- Ni₃OF₅ (P1): r²SCAN+U elastic constant (C44) 47.4 GPa, elastic constant (C55) 63.3 GPa, elastic constant (C66) 84.9 GPa, elastic constant (C14) 12.7 GPa, elastic constant (C15) 0.0 GPa, elastic constant (C16) -0.9 GPa
- CuC₃N₇H₄ (P1̄): r²SCAN+rVV10 elastic constant (C44) 12.8 GPa, elastic constant (C55) 3.7 GPa, elastic constant (C66) 7.7 GPa, elastic constant (C14) 2.6 GPa, elastic constant (C15) -3.8 GPa, elastic constant (C16) -1.4 GPa
- Ti3CuAl2C (Fd-3m): r²SCAN elastic constant (C11) 303 GPa, elastic constant (C12) 84.8 GPa, elastic constant (C44) 128 GPa
- SrMg₂RhGa (P4/mmm): r²SCAN elastic constant (C11) 133 GPa, elastic constant (C12) 8.9 GPa, elastic constant (C13) 12.6 GPa, elastic constant (C33) 183 GPa, elastic constant (C44) 11.7 GPa, elastic constant (C66) 8.1 GPa
- ZrZn₂Ge₂ (Cmcm): r²SCAN elastic constant (C44) 35.5 GPa, elastic constant (C55) 84.2 GPa, elastic constant (C66) 43.6 GPa
- Sr₂FeRhO₆ (Fm3̄m): r²SCAN+U elastic constant (C11) 304 GPa, elastic constant (C12) 106 GPa, elastic constant (C44) 87.3 GPa
- La₄C₇ (P2₁/c): r²SCAN elastic constant (C46) 9.0 GPa
- CaAu4Ge2 (C2/m): r²SCAN elastic constant (C44) 13.1 GPa, elastic constant (C55) 41.9 GPa, elastic constant (C66) 48.2 GPa, elastic constant (C15) -1.3 GPa, elastic constant (C25) -0.7 GPa, elastic constant (C35) -2.0 GPa
- CaMn₂O₄ marokite: r²SCAN+U elastic constant (C11) 198 GPa, elastic constant (C12) 56.9 GPa, elastic constant (C13) 62.9 GPa, elastic constant (C22) 220 GPa, elastic constant (C23) 104 GPa, elastic constant (C33) 313 GPa
- MgAs₂Se₄ (C2/m): r²SCAN elastic constant (C46) 8.3 GPa
- Sr2PdIrO6 (C2/m): r²SCAN elastic constant (C11) 159 GPa, elastic constant (C12) 68.7 GPa, elastic constant (C13) 71.5 GPa, elastic constant (C22) 235 GPa, elastic constant (C23) 129 GPa, elastic constant (C33) 254 GPa
- Ti5SnSb2 (I4/mcm): r²SCAN elastic constant (C11) 221 GPa, elastic constant (C12) 111 GPa, elastic constant (C13) 61.1 GPa, elastic constant (C33) 205 GPa, elastic constant (C44) 40.2 GPa, elastic constant (C66) 81.0 GPa
- Hf4ZnN2 (Cmcm): r²SCAN elastic constant (C11) 352 GPa, elastic constant (C12) 130 GPa, elastic constant (C13) 105 GPa, elastic constant (C22) 307 GPa, elastic constant (C23) 130 GPa, elastic constant (C33) 341 GPa
- ScPt₂Sn (Cmcm): r²SCAN elastic constant (C11) 158 GPa, elastic constant (C12) 122 GPa, elastic constant (C13) 96.8 GPa, elastic constant (C22) 180 GPa, elastic constant (C23) 132 GPa, elastic constant (C33) 264 GPa
- Ta₆MoIr (I4/mmm): r²SCAN elastic constant (C11) 380 GPa, elastic constant (C12) 180 GPa, elastic constant (C13) 167 GPa, elastic constant (C33) 344 GPa, elastic constant (C44) 116 GPa, elastic constant (C66) 103 GPa
- Ti₃Pd₂Al₃ (Immm): r²SCAN elastic constant (C44) 99.9 GPa, elastic constant (C55) 93.5 GPa, elastic constant (C66) 83.9 GPa
- K₂Tl₂PtO₆ (C2/m): r²SCAN elastic constant (C46) 3.6 GPa
- Li₂Ag₃PuO₆ (C2/m): r²SCAN elastic constant (C44) 5.5 GPa, elastic constant (C55) 6.8 GPa, elastic constant (C66) 30.4 GPa, elastic constant (C15) 0.5 GPa, elastic constant (C25) 0.1 GPa, elastic constant (C35) -0.9 GPa
- neptunium sesquicarbide (I4̄3d): r²SCAN elastic constant (C11) 240 GPa, elastic constant (C12) 53.0 GPa, elastic constant (C44) 80.5 GPa
- C₆H₅N₃ (P2₁/m): r²SCAN+rVV10 elastic constant (C44) 9.0 GPa, elastic constant (C55) 4.4 GPa, elastic constant (C66) 5.7 GPa, elastic constant (C15) 0.5 GPa, elastic constant (C25) -5.2 GPa, elastic constant (C35) -6.1 GPa
- Ca₃Ru₂Ga₉ (Immm): r²SCAN elastic constant (C44) 45.7 GPa, elastic constant (C55) 67.7 GPa, elastic constant (C66) 57.1 GPa
- BaPdBiSb (Cmcm): r²SCAN+rVV10 elastic constant (C11) 78.2 GPa, elastic constant (C12) 46.2 GPa, elastic constant (C13) 39.9 GPa, elastic constant (C22) 94.4 GPa, elastic constant (C23) 53.1 GPa, elastic constant (C33) 93.8 GPa
- YMg₁₀Ag₂ (Fmmm): r²SCAN elastic constant (C44) 41.2 GPa, elastic constant (C55) 23.0 GPa, elastic constant (C66) 28.8 GPa
- CuCoTeO₆ (Pc): r²SCAN+U elastic constant (C11) 253 GPa, elastic constant (C12) 178 GPa, elastic constant (C13) 122 GPa, elastic constant (C22) 257 GPa, elastic constant (C23) 128 GPa, elastic constant (C33) 456 GPa